Computed values

| Formula | System | Functional | Remark | Result |
|---|---|---|---|---|
| gas-phase reaction TiF4 + SiH4 → TiHF3 + SiH3F | - | PBE0-D3(BJ) | not checked against measurements | one-step activation enthalpy at 298 K relative to the separated reactants 103.6 kJ/mol; ΔS‡ (298 K, 1 bar), one step, relative to separated reactants -124 J/(mol K) |
| gas-phase reaction MoO2Br2 + Si(NH2)(OSiH3)3 → MoO2(NH2)Br + SiBr(OSiH3)3 | second reactant: a molecular model of an amino group on oxide; surface modeled: silicon oxynitride | r²SCAN-D4//ωB97X-D3(BJ) | not checked against measurements; another of the model's groups binds in the highest saddle, which may lie too low | enthalpy of activation at 298 K (singlet pathway, from separated reactants) 32.3 kJ/mol |
| gas-phase reaction VO(OiPr)3 → VO(OH)(OiPr)2 + propene | - | ωB97M-V//PBE0-D3(BJ) | not checked against measurements | enthalpy of activation at 298 K (one step) 239.4 kJ/mol; one-step free-energy barrier, ΔG‡, at T = 298 K and p = 1 bar 232 kJ/mol; one-step free-energy barrier, ΔG‡, at T = 500 K and p = 1 bar 228 kJ/mol; one-step free-energy barrier, ΔG‡, at T = 700 K and p = 1 bar 223 kJ/mol |
| gas-phase reaction TaCl4(NEtMe) → TaCl4(NHMe) + C2H4 | - | ωB97M-V//PBE0-D3(BJ) | not checked against measurements | enthalpy of activation at 298 K (one step) 262.2 kJ/mol; one-step free-energy barrier, ΔG‡, at T = 298 K and p = 1 bar 259 kJ/mol; one-step free-energy barrier, ΔG‡, at T = 500 K and p = 1 bar 257 kJ/mol; one-step free-energy barrier, ΔG‡, at T = 700 K and p = 1 bar 254 kJ/mol |
| gas-phase reaction CH3CH2OH + cyclo[OSiH2OSiH2OSiH2OSiH2] → CH3CH2OSiH2OSiH2OSiH2OSiH2OH | second reactant: a molecular model of a siloxane ring of four Si; surface modeled: silica | PBE0-D3(BJ)//ωB97X-D3(BJ) | not checked against measurements | enthalpy of activation at 298 K (singlet pathway, from separated reactants) 81.1 kJ/mol |
| gas-phase reaction RuCp2 + H2 → RuCpH + CpH | - | PBE0-D3(BJ) | not checked against measurements; the saddle lies below the separated products; oxidative addition wasn't searched | one-step activation enthalpy at 298 K relative to the separated reactants 193.4 kJ/mol; ΔS‡ (298 K, 1 bar), one step, relative to separated reactants -88 J/(mol K) |
| the gas-phase oxidative addition Pt(CH3)2 + CH3CH2I → Pt(C2H5)(CH3)2I | - | PBE0-D3(BJ)//ωB97X-D3(BJ) | the same calculation in ωB97M-V missed its lab check on activation energies; backside and radical paths weren't searched | enthalpy of activation at 298 K (singlet pathway, from separated reactants) -28.0 kJ/mol |
| gas-phase reaction SeHF → Se + HF | - | CCSD(T)//PBE0-D3(BJ) | not checked against measurements; the products need a change of spin | enthalpy of activation at 298 K (one step) 198.6 kJ/mol |
| gas-phase reaction SiH2Cl2 + HF → SiHFCl2 + H2 | - | ωB97M-V//PBE0-D3(BJ) | not checked against measurements; the barrier from the reactants' complex may be much higher | one-step activation enthalpy at 298 K relative to the separated reactants 122.5 kJ/mol; activation Gibbs energy ΔG‡ at 298 K and 1 bar for a single step, with separated reactants as the zero of energy 161 kJ/mol; activation Gibbs energy ΔG‡ at 500 K and 1 bar for a single step, with separated reactants as the zero of energy 188 kJ/mol; activation Gibbs energy ΔG‡ at 700 K and 1 bar for a single step, with separated reactants as the zero of energy 216 kJ/mol |
| gas-phase reaction NiI2 + H2 → NiHI + HI | - | CCSD(T)//PBE0-D3(BJ) | not checked against measurements; the saddle lies below the separated products; the program warned about an electronic state; a large T1 diagnostic; oxidative addition wasn't searched | one-step activation enthalpy at 298 K relative to the separated reactants 113.4 kJ/mol |
| the gas-phase reaction Ta(iPr)Cl4 → TaHCl4 + propene | - | r²SCAN-D4//PBE0-D3(BJ) | not checked against measurements; the saddle lies below the separated products | enthalpy of activation at 298 K (one step) 98.8 kJ/mol |
| gas-phase reaction Nb(NEt2)5 + NH3 → Nb(NH2)(NEt2)4 + HNEt2 | - | ωB97M(2)//PBE0-D3(BJ) | not checked against measurements; the barrier from the reactants' complex may be much higher | one-step activation enthalpy at 298 K relative to the separated reactants 41.3 kJ/mol |
| the gas-phase reaction Cu(iPr-amd) → CuH + CH3CH(CH3)NC(CH3)NC(CH3)CH3 | iPr-amd: N,N'-diisopropylacetamidinate | r²SCAN+rVV10//PBE0-D3(BJ) | the same calculation in ωB97M-V missed its lab check on main-group barriers; the saddle lies below the separated products | activation enthalpy at 298 K (one step) 24.0 kJ/mol |
| ligand redistribution NbI5(g) + Si2H6(g) → NbHI4(g) + SiH3SiH2I(g) | - | r²SCAN-D4//ωB97X-D3(BJ) | not checked against measurements | enthalpy of activation at 298 K (singlet pathway, from separated reactants) 59.9 kJ/mol |
| gas-phase reaction SiI3N(C(CH3)(NCH(CH3)2))(CH(CH3)2) → CH3CH(CH3)NC(CH3)NC(CH3)CH3 + SiHI3 | - | optB88-vdW//PBE0-D3(BJ) | the same calculation in ωB97M-V missed its lab check on main-group barriers | activation enthalpy at 298 K (one step) 170.5 kJ/mol |
| reaction of SiH2I2 with HCl to form SiH2ClI and HI in the gas phase | - | CCSD(T)//ωB97X-D3(BJ) | the same calculation in ωB97M-V missed its lab check on activation energies; its basis overbinds saddles with such heavy atoms, so the barrier is probably too low | enthalpy of activation at 298 K (singlet pathway, from separated reactants) 147.6 kJ/mol |